DFT results

According to DFT-r2SCAN, BaAu3Al4 [P4/mmm] has a resistivity–mean free path product along the worst axis of 28.0 ×10⁻¹⁶ Ω m². At the DFT-r2SCAN level, SnAu2Mg4 [#166] shows an ε″ (interband, 0.5 eV) of 66, an ε″ (interband, 0.75 eV) of 78, an ε″ (interband, 1 eV) of 47, an ε″ (interband, 1.25 eV) of 44, an ε″ (interband, 1.5 eV) of 32 and an ε″ (interband, 2 eV) of 27.